MS1 gives Cu_Rh in Co2RhNb [P4/mmm] (sublattice concentration 1/8) (remark: doubtful: it includes the strain energy of another functional's geometry) a substitution energy of 1.07 eV. HSE gives Lu_Sc (next to 6 Ag, 2 Bi and 6 Sc) in BiAg5Sc6 [C2/m] (sublattice concentration 1/12) (remark: doubtful: it includes the strain energy of another functional's geometry) a substitution energy of 0.00 eV. rVV10 predicts that Si_Al in Al2Nb2Hf [P4/mbm] (sublattice concentration 1/12) (remark: doubtful: it includes the strain energy of another functional's geometry) has a substitution energy of -1.02 eV. MS1 predicts that Nb substituting for W in Ta2WMoS8 [P-6m2] (1 in 4) (remark: doubtful: it includes the strain energy of another functional's geometry) has a substitution energy of -1.02 eV. PET-OMat-S (machine-learned potential) gives Pb substituting for Ta in 1T-TaS2 [P-3m1] (1 in 18) (remark: doubtful: it includes the strain energy of another functional's geometry) a substitution energy of 3.88 eV. LDA gives Ga substituting for Ge (site 2 of 2) in CdZnGe2As4 [I-4] (1 in 8) (remark: doubtful: it includes the strain energy of another functional's geometry) a substitution energy of -0.19 eV. vdW-DF3-opt1 predicts that W_Li in Zr3Li [I4/mmm] (sublattice concentration 1/8) (remark: doubtful: it includes the strain energy of another functional's geometry) has a substitution energy of 0.42 eV. r2SCAN+D3(BJ)-ATM predicts that Li_Mg in dimagnesium tricarbide (Mg2C3) [C2/m] (sublattice concentration 1/24) has a substitution energy of 0.81 eV. r²SCAN gives Zr substituting for Ca in Ca2MnPd3As4 [P-4m2] (1 in 8) a substitution energy of 1.32 eV. LDA predicts that Ge_C in vanadium aluminium carbide MAX phase (sublattice concentration 1/8) (remark: doubtful: it includes the strain energy of another functional's geometry) has a substitution energy of 4.85 eV. GGA-PBEsol gives Hg_In in indium(II) sulfide (InS) [Pnnm] (sublattice concentration 1/16) a substitution energy of 1.38 eV. PBEsol+D3(BJ) gives Bi_Sb in AlCdSbSe [R3m] (sublattice concentration 1/16) (remark: doubtful: it includes the strain energy of another functional's geometry) a substitution energy of 0.50 eV.